crystal	symmetry	theory	result
monoclinic Zn₂VWO₆	P2₁/c, no. 14	r2SCAN+U shifted to the HSE06 gap	static index of refraction (electronic only) 2.52; electronic dielectric constant 6.33; real refractive index (589 nm) 2.49; Δn(λ → ∞) 0.355; birefringence at a wavelength of 589 nm 0.260; energy at which direct absorption first reaches 1 per micrometre 1.38 eV
ye'elimite (Ca4Al6O12(SO4))	I-43m	r²SCAN	elastic modulus c11 115 GPa; elastic modulus c12 82.9 GPa; elastic modulus c44 41.3 GPa
K2RaNb2O7	I4/mmm	r²SCAN	ΔE(VB1–VB2) 0.00 eV
tetragonal Sn₅GeSb₄	I4/mmm, no. 139	r2SCAN+rVV10	optical reflectivity R at 450 nm 86 %; optical reflectivity R at 550 nm 86 %; optical reflectivity R at 633 nm 85 %; optical reflectivity R at 650 nm 85 %